DFT results

r2SCAN meta-GGA gives In2GaAlO6 [P-6m2] (at 5 GPa) a lowest optical phonon at the zone centre (negative if imaginary) of 92.62 cm⁻¹, a mean lattice thermal conductivity at 300 K of 29.24 W/(m K), a lattice thermal conductivity across the c axis at 300 K of 30.96 W/(m K), a lattice thermal conductivity along the c axis at 300 K of 25.79 W/(m K) and a mean lattice thermal conductivity at 300 K with a single isotope of each element of 29.36 W/(m K). PET-OMat-S (machine-learned potential) predicts that InY4Ga3 [P4/mmm, #123] has a lowest optical phonon at the zone centre (negative if imaginary) of 62.64 cm⁻¹. PET-OMat-S (machine-learned potential) gives Mg3RhAl3Si2 [P-62m, #189] a lowest optical phonon at the zone centre (negative if imaginary) of 161.3 cm⁻¹. r2SCAN meta-GGA predicts that RbLiH2Cl4 [I422, #97] has a lowest optical phonon at the zone centre (negative if imaginary) of -185.6 cm⁻¹, a mean electronic relative permittivity of 2.546, a long-wavelength refractive index (mean over directions) of 1.596 and a birefringence (extraordinary less ordinary index) of -0.135. BEEF-vdW gives TiAgCu [I4mm, #107] (on the lattice of ZrAgCu) a lowest optical phonon at the zone centre (negative if imaginary) of 121.9 cm⁻¹. GGA-PBEsol gives Ti3VC2Si2 [Pm, #6] a lowest optical phonon at the zone centre (negative if imaginary) of 191.9 cm⁻¹, an electron-phonon coupling constant λ of 0.369 and an electrons' mean free path at 300 K of 5.877 nm. HSE06 hybrid DFT gives Mo3N [P-6m2, #187] a lowest optical phonon at the zone centre (negative if imaginary) of -72.80 cm⁻¹. MACE-MPA-0 (machine-learned potential) predicts that Ti2Pt [I4/mmm, #139] has a lowest optical phonon at the zone centre (negative if imaginary) of 156.9 cm⁻¹. MACE-MPA-0 (machine-learned potential) predicts that Sc2FeRuIn2 [Amm2, #38] (+1.2% uniaxial strain along [100]) has a lowest optical phonon at the zone centre (negative if imaginary) of 81.15 cm⁻¹. HSE06 hybrid DFT predicts that YZrCu2Al2 [P-6m2, #187] (on the lattice of YZrCu2Ga2) has a lowest optical phonon at the zone centre (negative if imaginary) of 94.46 cm⁻¹. GGA-PBEsol gives 2H-silver aluminum oxide a lowest optical phonon at the zone centre (negative if imaginary) of 48.65 cm⁻¹, a mean lattice thermal conductivity at 300 K of 41.58 W/(m K), a lattice thermal conductivity across the c axis at 300 K of 45.35 W/(m K), a lattice thermal conductivity along the c axis at 300 K of 34.03 W/(m K) and a mean lattice thermal conductivity at 300 K with a single isotope of each element of 42.12 W/(m K). GGA-PBEsol gives Ag3TaSe2Te2 [Cmm2, #35] a lowest optical phonon at the zone centre (negative if imaginary) of 38.29 cm⁻¹, a mean electronic relative permittivity of 6.670, a mean lattice thermal conductivity at 300 K of 2.460 W/(m K), a mean lattice thermal conductivity at 300 K with a single isotope of each element of 2.473 W/(m K) and a long-wavelength refractive index (mean over directions) of 2.583. GGA-PBEsol predicts that Ruddlesden-Popper Ba2ZrO4 (-3% biaxial strain in the (001) plane) has a lowest optical phonon at the zone centre (negative if imaginary) of 89.74 cm⁻¹, a mean electronic relative permittivity of 4.597, a long-wavelength refractive index (mean over directions) of 2.144 and a birefringence (extraordinary less ordinary index) of 0.007. PET-OMat-S (machine-learned potential) gives gallium(III) arsenide (+1.5% shear strain between [110] and [001]) a lowest optical phonon at the zone centre (negative if imaginary) of 249.5 cm⁻¹. GGA-PBEsol predicts that CaScCuTe3 [P2_1/m, #11] has a lowest optical phonon at the zone centre (negative if imaginary) of 37.40 cm⁻¹. r2SCAN meta-GGA gives LiAg2SbS4 [I-4, #82] (+1% uniaxial strain along [110], other dimensions held) a lowest optical phonon at the zone centre (negative if imaginary) of 28.56 cm⁻¹. r2SCAN+D3(BJ) gives sulfuric acid [C2/c, #15] (at 1.5 GPa) a lowest optical phonon at the zone centre (negative if imaginary) of 57.65 cm⁻¹. MACE-MPA-0 (machine-learned potential) gives Nb5Ag [Cmmm, #65] (+3% uniaxial strain along [100], other dimensions held) a lowest optical phonon at the zone centre (negative if imaginary) of 70.56 cm⁻¹. DFT-LDA predicts that Sn2AsS [R-3m, #166] (-3.6% uniaxial strain along [11-20]) has a lowest optical phonon at the zone centre (negative if imaginary) of 23.62 cm⁻¹. GGA-PBEsol predicts that Ag2Cd2In2TeSe5 [P1, #1] has a lowest optical phonon at the zone centre (negative if imaginary) of 28.68 cm⁻¹. GGA-PBEsol gives Li2LaAlO4 [I-42m, #121] (+0.8% biaxial strain in the (110) plane) a lowest optical phonon at the zone centre (negative if imaginary) of 170.8 cm⁻¹, a mean electronic relative permittivity of 3.844 and a long-wavelength refractive index (mean over directions) of 1.961. GGA-PBEsol predicts that CdBiO2Cl [P2_1/m, #11] has a lowest optical phonon at the zone centre (negative if imaginary) of 62.52 cm⁻¹, a mean electronic relative permittivity of 4.890 and a long-wavelength refractive index (mean over directions) of 2.211. rVV10 predicts that PS [C2/c, #15] (at 4 GPa) has a lowest optical phonon at the zone centre (negative if imaginary) of -27.66 cm⁻¹. r2SCAN+D3(BJ) gives LuHBrI [P6_3mc, #186] a lowest optical phonon at the zone centre (negative if imaginary) of 14.13 cm⁻¹.